Calculated properties

We ran DFT (r2SCAN) on the (101̄0) face of AuIn (P6₃/mmc) (3.7 Å thick layer) and found that its work function is 4.09 eV.

When the (001) surface of CoCu8 (I4/mmm) (7.1 Å film) is calculated with HSE12s, the work function is 4.28 eV.